According to transition-state theory on ωB97M-V//PBE0-D3(BJ), the gas-phase reaction Si(OEt)4 → Si(OH)(OEt)3 + C2H4 (remark: not checked against measurements) has a log10 of the high-pressure rate constant in s⁻¹ (200 °C) of -14.9, a log10 of the high-pressure rate constant in s⁻¹ (300 °C) of -9.8 and a log10 of the high-pressure rate constant in s⁻¹ (400 °C) of -6.2.
At the PBEsol + harmonic transition-state theory on rescaled r²SCAN geometries and vibrations level, nitrogen hopping between interstitial positions in RuAl (ruthenium aluminide) [#221] (remark: not checked against measurements) shows a log10 of the diffusivity in m²/s (100 °C) of -30.9, a log10 of the diffusivity in m²/s (400 °C) of -20.0, a log10 of the diffusivity in m²/s (800 °C) of -14.9, an activation energy of diffusion (Arrhenius slope at 400 °C) of 1.82 eV and a log10 of the diffusion prefactor D0 in m²/s (400 °C) of -6.3.
According to r²SCAN+rVV10, SiH(NMe2)3 adsorbed on bare bixbyite Y2O3(111) (coverage 0.52 per nm², intact) (remark: at best metastable, as a reacted form is lower in r2SCAN+rVV10) has a shortest bond from adsorbate N to surface Y of 2.77 Å, a largest change in Si-N bond length on adsorption of 0.045 Å and a largest change in C-N bond length on adsorption of 0.039 Å.
At the r2SCAN level, an O atom (bonded to 2 In and 2 Zn; 3.50 Å from the defect) at an O vacancy (charge +2; the missing O was bonded to 1 In and 3 Zn; nearest metals Zn at 1.8 Å, Zn at 2.4 Å, Zn at 2.5 Å, Zn at 2.9 Å and In at 3.2 Å) in amorphous phase of In-Ga-Zn-O with 5:1:6 cation stoichiometry (remark: not checked against measurements; a learned potential made the glass; without the cell's charged background, about 0.2 eV higher per unit of positive charge; with the core hole its sign may differ) shows an initial-state O 1s binding-energy shift (relative to its element's mean in the defect-free film) of -0.28 eV and an initial-state O 1s binding-energy shift (relative to the same atom without the defect) of -0.14 eV.
At the binary-encounter-Bethe (BEB) theory on Hartree-Fock orbitals with an ωB97M-V threshold level, gaseous SnFCl3 (name: trichlorofluorotin) (remark: not checked against measurements) shows an electron-impact ionization rate coefficient (Maxwellian electrons, kT = 2 eV) of 1e-16 m³/s, an electron-impact ionization rate coefficient (Maxwellian electrons, kT = 3 eV) of 1.3e-15 m³/s, an electron-impact ionization rate coefficient (Maxwellian electrons, kT = 5 eV) of 1.2e-14 m³/s and an electron-impact ionization rate coefficient (Maxwellian electrons, kT = 10 eV) of 7.3e-14 m³/s.
At the r²SCAN+rVV10 level, a Si dangling bond (three O back bonds) near the SiO2/Si(001) interface (model 2) (2.6 Å into the amorphous SiO2 from interface 1, total charge 0, reaction: Si-H + HF → Si-F + H2) (remark: one path at one site in one model; not checked against measurements) shows an energy of the initial state relative to the neutral passivated site alone and HF in the gas of -0.39 eV, an energy of the transition state relative to the neutral passivated site alone and HF in the gas of 1.12 eV, an energy of the final state relative to the neutral passivated site alone and HF in the gas of -1.67 eV and a reaction energy from separated reactants to separated products of -1.57 eV.
According to ωB97M-V//ωB97X-D3(BJ), the gas-phase dissociation Si(CH2SiMe3)(OMe)3⁺ (in loosely held pieces) → Si(OMe)3 + CH2SiMe3⁺ (rearranged) (remark: not checked against measurements) has a dissociation energy at 0 K of 2.40 eV.
According to B2GP-PLYP-D3(BJ)//ωB97X-D3(BJ), the gas-phase dissociative electron attachment e⁻ + Zr(MeCp)2Me(OMe) → Zr(MeCp)Me(OMe) + MeCp⁻ (remark: not checked against measurements) has a thermochemical threshold energy at 0 K of 2.48 eV.